DFT results

Crystal	Symmetry	Method	Result
Hf3Nb2Ga3B	P63/mcm	DFT (r2SCAN)	calculated density 10.41 g/cm3; cohesive energy (E$_{coh}$) 5.80 eV/atom; DOS(E$_F$) 0.717 per eV per atom
CsTlO$_2$	R$\bar{3}$m	AFQMC on cohesion (against r2SCAN)	ΔE$_{coh}$ (AFQMC − DFT) 0.07 eV/atom
RbAgPdCl$_6$	R3	HSEsol	ΔE$_f$ -0.85 eV/atom
BeB$_3$O$_5$F	Pc	an optimally tuned hybrid (PBE-based)	theoretical difference between the minimum direct gap and the fundamental gap with the optimally tuned hybrid functional 0.39 eV; tuned amount of Fock exchange in the short range 37.9 %; WF spread Ω for the orbital used to tune the hybrid 0.78 Å²
mercury(I) chloride	P2$_1$/c	r2SCAN+rVV10	magnetic moment 0.00 μB/atom
NaAs2O3Cl	R3m	hybrid DFT (HSE06)	theoretical band gap 4.91 eV
Y2CuTe3Cl	P3m1	r2SCAN+rVV10	magnetic moment 0.00 μB/atom
Ti$_2$VN$_3$	Immm	DFT-PBE	maximum atomic magnetic moment μ$_{max}$ 0.60 μB; μ$_{0M}$ 0.00 T; magnitude of the spin polarisation of the Fermi-level density of states 0.0 %; energy change from FM to the most stable non-FM ordering -10 meV per magnetic atom
GaAsO$_3$	R$\bar{3}$	r2SCAN+rVV10	calculated density 4.90 g/cm3; energy above the convex hull of competing phases 28 meV per atom; cohesive energy (E$_{coh}$) 4.62 eV/atom
SiNH	Pmn2$_1$	DFT (r2SCAN)	magnetic moment 0.00 μB/atom
CaKrCl$_2$	R$\bar{3}$m	r2SCAN+rVV10	theoretical smallest direct band-gap energy E$_g$,dir 6.51 eV
K5CuSb2	R-3m	HSEsol	volume per atom 35.0 Å3/atom